Simulation summary

Task: estimate the DFT (LDA) result for iodine substituting for sulfur (I_S) (site 3 of 5) in a sheet of Mo3S5Te (1 in every 15 substituted) (remark: doubtful).
Answer: work function Φ 4.10 eV

Task: estimate the DFT (r2SCAN) result for a neutral Mo vacancy in Mo2CrPtN (P4/mmm) (30-atom cell) (remark: doubtful).
Answer: avg. 1NN radial relaxation around the defect (+ outward, − inward) -0.117 Å and largest host-atom relaxation distance 0.117 Å

Q: What does DFT (r2SCAN) give for neutral boron at an interstitial site (B_i) in Hf2CoAl3 (P63/mmc) (36-atom cell, chemical potentials of the pure elements) (remark: doubtful)?
A: The ΔE_f is 0.96 eV.

Task: estimate the DFT (PBEsol) result for Mg2Si (Fm-3m).
Answer: theoretical energy separation between the highest filled and lowest empty states 0.102 eV and theoretical largest gap near E_F 0.238 eV
Measurements on it find a band gap of 0.77 eV (cubic).

Task: estimate the DFT (r2SCAN) result for a (1 0 0)-oriented CaPd2GeSi surface (I4mm) (6.3 Å thick layer) (remark: doubtful).
Answer: D(E) averaged from about 0.2 eV below to about 0.2 eV above E_F 0.613 states/eV per atom

Task: estimate the DFT (PBEsol) result for Ta3NbP8 (P1).
Answer: theoretical band gap 0.00 eV

Task: estimate the DFT (PBEsol) result for Cd3MnS2Se2 (C2/m).
Answer: net spin moment 0.61 μB/atom

Q: What does hybrid DFT (HSE06) give for a (10-10)-oriented hexagonal Fe3Ge surface (4.4 Å thick layer)?
A: The net spin moment is 2.05 μB/atom.

Task: estimate the DFT (r2SCAN) result for a (1 1 0)-oriented SrY4Rh5 surface (P4/mmm) (4.8 Å thick layer).
Answer: surface formation energy 1.13 J/m2

Task: estimate the optB88-vdW result for Nb3Ag2 (Fmmm).
Answer: D(E) averaged from about 0.4 eV below to about 0.4 eV above E_F 0.674 states/eV per atom

Q: What does r²SCAN+SOC give for a neutral gold vacancy defect (Vac_Au) (next to 6 Ba and 1 Pt) in Ba6PtAu2Zn (R3) (30-atom cell, chemical potentials of the pure elements) (remark: doubtful: it includes the strain energy of another functional's geometry)?
A: The ΔE_f is 1.37 eV.

Task: estimate the MS1 result for neutral lithium at an interstitial site (Li_i) in LaGaOSe2 (Pca21) (40-atom cell, chemical potentials of the pure elements) (remark: doubtful: it includes the strain energy of another functional's geometry).
Answer: ΔE_f -0.22 eV

Task: estimate the hybrid DFT (HSE06) result for a (10-10)-oriented Y3FeAl3Sn2 surface (P-62m) (12.4 Å thick layer).
Answer: D(E) averaged from about 0.2 eV below to about 0.2 eV above E_F 0.254 states/eV per atom

Task: estimate the v2-sregTM result for a (0 1 0)-oriented ordered Mg0.5Hg0.5S surface (Pmc21) (14.0 Å thick layer).
Answer: EA 4.64 eV

Task: estimate the DFT (PBEsol) result for germanium substituting for phosphorus (Ge_P) (site 3 of 8) in ordered In0.5Ga0.25Al0.25P (Pm) (1 in every 16 substituted) (remark: doubtful).
Answer: total spin moment per cell 0.341 μ_B and largest atomic spin magnetic moment 0.068 μ_B

Q: What does DFT (PBEsol) give for a (0 0 1)-oriented Ta2V2C3 surface (C2/m) (10.0 Å thick layer)?
A: The work function Φ is 3.86 eV.

Q: What does AM05 give for Cu3NiV4O14 (P1) (remark: doubtful: it includes the strain energy of another functional's geometry)?
A: The Cu2V2O7–Ni2V2O7 mixing energy (C2/c endmembers as reference) is 0.449 meV atom⁻¹.

Q: What does WC give for a (11-20)-oriented ScAgSn surface (P-6m2) (11.7 Å thick layer)?
A: The theoretical band gap is 0.00 eV.

Q: What does vdW-DF give for a neutral Sn vacancy (next to 6 Ag, 2 In and 4 Sn) in Au2Ag7InSn2 (Amm2) (36-atom cell) (remark: doubtful)?
A: The D(E) averaged from about 0.4 eV below to about 0.4 eV above E_F is 0.244 states/eV per atom.

Task: estimate the mBEEF result for a (1 1 0)-oriented Sc2ZnAl surface (P4/mmm) (4.7 Å thick layer).
Answer: theoretical band gap 0.00 eV

Q: What does DFT (PBEsol) give for a neutral zinc vacancy defect (Vac_Zn) in ordered Ba0.5Ca0.5ZnGa (P-3m1) (calculated in a cell of 24 atoms)?
A: The D(E) averaged from about 0.4 eV below to about 0.4 eV above E_F is 0.570 states/eV per atom.

Q: What does hybrid DFT (HSE06) give for a (001) film of Rh2Ni3 (about 13 Å thick ({110} on the underlying cubic axes), with Pt for the outermost Ni)?
A: The D(E) averaged from about 0.2 eV below to about 0.2 eV above E_F is 0.409 states/eV per atom, the DOS spin polarization near E_F is -54.23 % and the largest atomic spin magnetic moment is 1.309 μ_B.

Task: estimate the DFT (r2SCAN) result for a (1 1 0)-oriented Mg4La2NiAu surface (Amm2) (9.7 Å thick layer).
Answer: surface formation energy 1.16 J/m2

Q: What does rMS-RPBEl give for a (0 0 1)-oriented TiNbAu surface (P4/nmm) (9.2 Å thick layer)?
A: The work function Φ is 4.43 eV.